Computed values

Formula  Space group  Case  Functional  Remark  Energy of formation [eV/atom]
Hf3Ti5Zn2  Amm2  -  PBEsol  -  -0.06
FeI3  R-3  -  r²SCAN+rVV10  -  -0.59
Ti2Fe7  Fmmm  -  r2SCAN  doubtful  -0.10
BaPb4Te5  Immm  -  SCAN  doubtful: it includes the strain energy of another functional's geometry  -0.71
Ti8Co3Cu5  P4mm  -  PBEsol  -  -0.15
W2PtCo2Si4  P3m1  -  r2SCAN  -  -0.09
Ti2Co2In  P4/mbm  -  LDA  doubtful: it includes the strain energy of another functional's geometry  -0.39
CdBe4S2Se3  I-4m2  -  HSE06  -  -0.91
CdInN  P4/nmm  -  HSE06  doubtful: it includes the strain energy of another functional's geometry  0.52
CaMgZn2Se4  P1  -  PBEsol  -  -1.00
Zr3Ni4Ge2Si2  Immm  -  PET-OMat-S (machine-learned potential)  -  -0.82
Pb4MgS3Se2  I4mm  -  PET-OMat-S (machine-learned potential)  -  -0.66
Ga4NP2As  Pmm2  -  r2SCAN  -  -0.40
K2LiMnH6  P-3m1  -  HSE06  doubtful: it includes the strain energy of another functional's geometry  -0.22
Fe2Au3Ge  P63/mmc  -  PBEsol  -  0.42
ZrVNi2Si4  P4mm  -  HSE06  doubtful: it includes the strain energy of another functional's geometry  -0.61
Rb2KCu3P2  R-3m  -  PBEsol+D3(BJ)  doubtful: it includes the strain energy of another functional's geometry  -0.22
C16H10ZnN4O2  P-1  -  rVV10  -  -0.17
Pt5Co2Sn  I4/mmm  -  WC  doubtful: it includes the strain energy of another functional's geometry  -0.18
ScZn4As2  P42/mnm  -  PBEsol  -  -0.14
Al2BP2As  I-4m2  -  MS2  doubtful: it includes the strain energy of another functional's geometry  -0.35
Mn3PtNi4  I4/mmm  -  vdW-DF2  doubtful: it includes the strain energy of another functional's geometry  0.04
GdInS2  R-3m  -  PBEsol  -  -1.41
SrBi2S4  R-3m  R-3m order with 20% unlike pairs  rev-vdW-DF2  -  -0.82
ScAg2SbS4  P2/m  -  LDA  doubtful: it includes the strain energy of another functional's geometry  -0.74
Rb3CrH6  Fm-3m  -  MACE-MPA-0 (machine-learned potential)  -  -0.19
La2Cu2S5  P42/m  -  optB88-vdW  doubtful: it includes the strain energy of another functional's geometry  -1.42
SrCaSe4  Imma  -  BEEF-vdW  doubtful: it includes the strain energy of another functional's geometry  -1.25
Si6S5  C2/m  -  PBEsol  -  0.01
Cd4HgSTe4  R3m  -  PBEsol  -  -0.35
CoCu3Al4  P4/mmm  -  revTPSS  doubtful: it includes the strain energy of another functional's geometry  -0.29
VTaSiC3  P3m1  -  BLYP  doubtful: it includes the strain energy of another functional's geometry  -0.09